First-principles data

monoclinic CdK₂SiS₃Te in Cm, #8; r2SCAN meta-GGA; softest optical mode frequency at q = 0 (negative if unstable) 43.25 cm^-1
zinc-blende CdS, under +3% shear between [110] and [001]; DFT-LDA; theoretical VBM–CBM gap 0.73 eV; vs measured: unstrained CdS (sphalerite, F-43m): band gap 2.42 eV (298 K)